DFT results

Task: estimate the r²SCAN result for trigonal Cu2YLiAs2 (P-3m1).
Answer: shear modulus 51 GPa and Young's modulus 127 GPa

Q: What does HSE06 give for AgBiOSe (P4/nmm)?
A: The theoretical least direct gap is 1.53 eV.

Q: What does r2SCAN+rVV10 give for orthorhombic CoBiSe2S (Pnma)?
A: The volume is 21 Å³/atom.

Task: estimate the r²SCAN result for Li10Zn7Pb3 (C2).
Answer: volume 16 Å³/atom